Crystal	Space group	System	Functional	Result
HfCuP2	#129	-	DFT (LDA)	energy of formation -0.8 eV per atom
Zn3CdSiO6	#160	-	r2SCAN+D3(BJ)	volume 11 Å³ per atom
1T-niobium ditelluride	-	-	PBEsol+DMFT	largest lasting moment of a d shell in the paramagnet 0.197 μB; largest instantaneous moment of a d shell 1.772 μB; mass enhancement of the quasiparticles 1.144
TiAs2O6Br2	#147	-	rVV10	volume 17 Å³ per atom
Zn2HgCdS4	#8	under uniaxial strain of -1.5% in the [010] direction	DFT-PBEsol	energy relative to the unstrained cell 1.016 meV/atom; uniaxial stress, positive in tension -0.990 GPa
cadmium aluminum selenide (CdAl2Se4)	#111	-	PET-OMAD-S (machine-learned potential)	energy of formation -0.8 eV per atom
NbNi2Si2	P4/mbm	-	DFT-PBEsol	bulk modulus 208 GPa
scandium dioxide (ScO2)	#2	-	DFT-HSE06	volume 11 Å³ per atom